crystal	system	theory	remark	mean nearest-neighbor cation–anion distance in cation layer 7 from the polarization's positive face [Å]	mean nearest-neighbor cation–anion distance in cation layer 8 from the polarization's positive face [Å]
unsupported 8-cation-layer (011) slab cleaved from ferroelectric o-ZrO2 (Pca21)	c-axis polarization, substitution of 2 F for one O on both sides of the slab (3 per side, cell area 38 Å²)	r²SCAN+rVV10	not checked against measurements	2.149	2.062
unsupported 8-cation-layer (011) slab cleaved from ferroelectric o-HfO2 (Pca21)	polar c axis, coverage of 1 NH3 per 37 Å² on each face	r²SCAN+rVV10	not checked against measurements; it may have no barrier to the lower form; only metastable	2.122	2.099